Computed values

Sn2CSi2 in R3m by DFT (PBEsol) -> heat of formation 0.64 eV per atom
Hf3ZrO8 in I-42m, -1% [001] uniaxial strain by DFT (PBEsol) -> average strain perpendicular to the loading direction 0.113 %